Simulation summary

## single rhodium adatom on a bare InAs(110) surface
transition-state theory on rev-vdW-DF2 with r2SCAN+rVV10's prefactor results
remark: the same calculation in r2SCAN+rVV10 missed its lab check on barriers; the adatom is metastable, as it's lower once it enters or rearranges the surface; it lies within the top layers, so is no ordinary adatom
hopping rate per path in the easiest direction at 25 °C: 190 s⁻¹
hopping rate per path in the easiest direction at 100 °C: 20000 s⁻¹
hopping rate per path in the easiest direction at 250 °C: 3.8e+06 s⁻¹
hopping rate per path in the easiest direction at 400 °C: 7.1e+07 s⁻¹

## MoO₂F(ads) → MoO₂(ads) + F(ads) on the Mo(321) surface
rev-vdW-DF2 results
remark: this method missed its lab check
activation barrier relative to the adsorbed reactant: 0.22 eV

## the gas-phase reaction Hf(CH3)2Cp2 + SiH(OSiH3)3 → HfH(CH3)Cp2 + Si(CH3)(OSiH3)3, second reactant: a molecular model of a hydride; surface modeled: silica
ωB97M-V//ωB97X-D3(BJ) results
ratio of the Eckart tunneling-corrected to the uncorrected rate constant for the highest TS at 100 °C: 1
ratio of the Eckart tunneling-corrected to the uncorrected rate constant for the highest TS at 200 °C: 1
ratio of the Eckart tunneling-corrected to the uncorrected rate constant for the highest TS at 300 °C: 1
ratio of the Eckart tunneling-corrected to the uncorrected rate constant for the highest TS at 400 °C: 1

## free-standing (110) slab of monoclinic (P21/c) Hf₀.₅Zr₀.₅O₂ with 3 cation layers, Hf and Zr in alternate planes, bare
r2SCAN on r2SCAN+rVV10 geometries results
remark: not checked against measurements; it may have no barrier to the lower form; only metastable
surface formation energy (mean of both faces): 1.91 J/m^2
energy with respect to the bulk monoclinic (P21/c) phase: 1517.9 meV per cation
magnitude of the vacuum potential step across the slab: 0.04 eV

## gas-phase reaction AgCl(C₂H₄)⁻ → AgCl⁻ + C₂H₄
ωB97M-V//ωB97X-D3(BJ) results
remark: not checked against measurements
dissociation energy at 0 K: 0.29 eV

## amorphous Si₂N₂O slab bearing NH₂ (1.7 nm⁻²), OH (3.4 nm⁻²) and NH (3.4 nm⁻²), reaction O-H* + Ge2H6 → O-GeH2(GeH3)* + H2, 1.18 nm² cell
ωB97M-V//r2SCAN+rVV10 with a CCSD(T) cluster correction results
remark: r2SCAN+rVV10 missed its lab check on barriers; its edge-sharing tetrahedra may be unusually reactive; one patch of a glass that a learned potential made; the slab has a lower form
transition-state energy relative to the separated reactants: 1.46 eV

## surface reaction Ti(CH₃)Cl_ads → Ti(CH₃)_ads + Cl_ads on TiN(100), N/Ti termination
r2SCAN+rVV10//rev-vdW-DF2 results
remark: this method puts whole depositions too far uphill
reaction energy relative to isolated adsorbed species, without coadsorbate interactions: 1.52 eV

## amorphous-phase In₂O₃, O atom (of those within 4 Å) whose 1s level changes most at an O vacancy holding one H (charge +1)
HSE06 ΔSCF on r2SCAN geometries results
remark: not checked against measurements; a learned potential made the glass; some sites include a lasting rearrangement of the glass
1-sigma scatter of the oxygen 1s core-electron binding energy shift (ΔCEBE) across 12 sites: 0.33 eV